First-principles data

With DFT-LDA, we obtain for niobium oxydiiodide (C2) (remark: doubtful) a mean atomic volume of 25.8 Å³/atom.
With GGA-PBEsol, we obtain for AlBe2CuTe4 (I-42m) (at a pressure of 1.5 GPa) (remark: without LO-TO splitting) a highest Γ-point phonon frequency of 486 1/cm.
With GGA-PBEsol, we obtain for BaSSe2 (Cc) a shear sound speed (polycrystalline) of 1.490 km s⁻¹ and a Debye temperature derived from elastic moduli of 157.8 K.
Calculations on AuBaCaSb (F-43m) with HSE yield a calculated Eg (direct) of 1.244 eV.
Calculations on AlMoNi2 (P4/mmm) with AM05 yield a formation energy from the elements of -0.34 eV/atom.
As measured, Cu3N (Pm-3m) has a smallest direct gap of 2.21 eV (film, deposited in pure N2 at 3.5 Pa, Tauc plot). Calculations on Cu3N (Pm-3m) (+3% uniaxial strain along [111], other dimensions held) with CAM-B3LYP yield a calculated Eg (direct) of 4.425 eV, an elastic strain energy of 5.519 meV/atom and a uniaxial normal stress (compression negative) of 4.104 GPa.
Calculations on Cl4CsInRb2 (P2/m) with DFT-LDA yield a formation energy from the elements of -2.06 eV/atom.
With GLLB-SC, we obtain for CdS2Se2Zn3 (Cm) an electron band mass of 0.15 m0.
Calculations on MoTaTiW (Pmmm) with HSE (remark: without LO-TO splitting) yield a highest Γ-point phonon frequency of 269 1/cm.
Calculations on Ir3Nb (Pm-3m) (+1% uniaxial deformation along [111]) with r²SCAN (remark: without LO-TO splitting) yield a highest Γ-point phonon frequency of 173 1/cm.
With r²SCAN, we obtain for GaLa3Mg2 (Cmmm) a mass per unit volume of 4.972 g/cm³, an average nearest-neighbour interatomic distance of 3.298 Å, a unit cell dimension a of 5.518 Å, a lattice parameter b of 16.74 Å, a lattice constant c of 3.869 Å and an average nearest-neighbor distance at the 8-coordinate Ga site of 3.289 Å.
With r2SCAN+SOC, we obtain for BP2Ru3Ti3 (P-62m) (remark: doubtful: it includes the strain energy of another functional's geometry) a formation energy from the elements of -1.01 eV/atom.
With r2SCAN+SOC, we obtain for Hf5Zn (P-62m) a mean atomic volume of 20.9 Å³/atom.
With vdW-DF-cx, we obtain for Ta6TeS3 (Amm2) (remark: doubtful: it includes the strain energy of another functional's geometry) a formation energy from the elements of -0.64 eV/atom.
With MACE-MPA-0 (machine-learned potential), we obtain for Al2GeO4 (Ama2) a K0 of 64 GPa.
Calculations on δ-tungsten monocarbide (+2.4% uniaxial deformation along [0001]) with optPBE-vdW (remark: without LO-TO splitting) yield a highest Γ-point phonon frequency of 572 1/cm.